At the r²SCAN level, Ga6EuSr2 in P6/mmm shows a net magnetic moment μ of 0.78 μB per atom.
According to r²SCAN, Cs3CuBr2F3 in P-1 (remark: the magnetic order is undecided) has a net magnetic moment μ of 0.11 μB per atom.
At the r²SCAN level, Co3Y2P4 in P-4m2 (remark: the magnetic order is undecided) shows a net magnetic moment μ of 0.08 μB per atom.
According to r²SCAN, ZrHf2O6 in P42/nmc has a net magnetic moment μ of 0.00 μB per atom.
According to r²SCAN+rVV10, W3Si6C6N14 in P-62m has a net magnetic moment μ of 0.00 μB per atom.
According to r²SCAN, PtKP in P213 has a net magnetic moment μ of 0.00 μB per atom.
According to r²SCAN+rVV10, AlGdO3 perovskite in Pnma has a net magnetic moment μ of 0.00 μB per atom.
According to r²SCAN, AuTbO2 in R-3m (remark: 4f moments left out) has a net magnetic moment μ of 0.00 μB per atom.
At the r²SCAN+rVV10 level, U3ON2S3 in Pmmn (remark: the magnetic order is undecided) shows a net magnetic moment μ of 0.44 μB per atom.
At the r²SCAN+rVV10 level, MnNi2Cl6 in P-31m shows a net magnetic moment μ of 0.00 μB per atom.
According to GGA-PBE, MoN2 in P63/mmc has a net magnetic moment μ of 0.00 μB per atom.
At the r²SCAN level, Fe4TiScSi4 in Pmc21 shows a net magnetic moment μ of 0.00 μB per atom.
At the r²SCAN+rVV10 level, ordered CdTe0.5Se0.5 in R3m shows a net magnetic moment μ of 0.00 μB per atom.
According to HSE, Be2SrP2 in P-3m1 has a net magnetic moment μ of 0.00 μB per atom.
At the r²SCAN level, BPN2F2 in P21 shows a net magnetic moment μ of 0.00 μB per atom.
At the GGA-PBE level, CuHfSc2P3 in P-6m2 shows a net magnetic moment μ of 0.00 μB per atom.